formula; symmetry; system; functional; remark; result
Co₆Ta₃AsP₅; C2/m, #12; dopants on nearby sites; DFT-r2SCAN; -; shortest As···As pair distance d_min 3.484 Å
Cu₃Ir; P4/nmm, #129; -; SG4; -; average DOS within approximately ±0.2 eV of the Fermi level 0.437 states/eV per atom
MgSr₂S₂I₂; I4/mmm, #139; -; DFT-PBEsol; -; "hole effective mass (harmonic mean over directions) 0.743 mₑ; G_Hill 19.14 GPa; Young's modulus E in the Hill approximation 49.33 GPa; second-order elastic constant C11 79.13 GPa; second-order elastic constant C12 29.18 GPa; second-order elastic constant C13 19.35 GPa"
Ba₄N₂HBr (11-20) surface; R-3m, #166; 4.0 Å thin film; DFT (LDA); doubtful: it includes the strain energy of another functional's geometry; E_surf 0.50 J m⁻²
Ag7Cu3; P4/mmm; (110) surface, 4.0 Å film; optB88-vdW; -; average DOS within approximately ±0.2 eV of the Fermi level 0.287 states/eV per atom
InGaP2; P3m1; -; r²SCAN+D4; doubtful: it includes the strain energy of another functional's geometry; heat of formation -0.39 eV per atom
LaMn4Al8; C2/m; -; BEEF-vdW; not the ground state; "average DOS within approximately ±0.4 eV of the Fermi level 0.664 states/eV per atom; spin polarization around the Fermi energy -31.25 %; maximum spin magnetic moment on a single atom 2.472 μB"
SnCrO₂; P6₃/mmc, #194; lead replacing tin (Pb(Sn)), 1/8 substitution; DFT-PBEsol; -; "average DOS within approximately ±0.4 eV of the Fermi level 0.240 states/eV per atom; spin polarization around the Fermi energy 52.55 %; total magnetization of the cell 23.55 μB; maximum spin magnetic moment on a single atom 2.554 μB"